Computed values

At the HSE06+D3 level, a sheet of In8TeS2Se5 in Pm (2 layers) shows a mean distance to the closest neighbouring atom of 2.607 angstrom, a thickness t measured between outermost atomic centres of 14.19 angstrom and an average layer spacing d_avg of 8.585 angstrom.
According to r2SCAN+D3(BJ)-ATM, a (100)-oriented surface of TlSe-type GaInSe2 (film 4.0 angstroms in thickness) has an electron affinity χ of 5.24 eV.
According to r²SCAN, a (11-20)-oriented surface of rhombohedral barium strontium platinum germanide (BaSrPtGe) in R3m (film 11.0 angstroms in thickness) has a mean distance to the closest neighbouring atom of 2.817 angstrom, a film thickness (nucleus to nucleus) of 9.447 angstrom and a shortest interatomic distance d_min of 2.460 angstrom.
At the r²SCAN level, the (11-20) surface of Li3AcBi2 in P-3m1 (4.8 Å film) shows a γ_surf of 0.58 J m⁻².
According to EV93, tetragonal intermetallic Ta8Rh in I4/mmm has an electronic DOS in a window of about ±0.2 eV centered on the Fermi energy of 0.903 states/eV per atom.
According to GGA-PBEsol, a neutral C vacancy (next to 4 Nb and 2 Ta) in HfTaNbC3 in P4mm (48-atom cell) has an electronic DOS in a window of about ±0.4 eV centered on the Fermi energy of 0.293 states/eV per atom.
At the WC level, a selenium-on-iodine substitution in tetragonal silver iron iodide (AgFeI4) in I-4 (12.5% Se substitution) (remark: not the ground state) shows a calculated HOMO-LUMO gap of 0.000 eV.
At the r²SCAN level, tetragonal intermetallic Ti3Ag in P4/nmm shows a calculated band gap of 0.00 eV.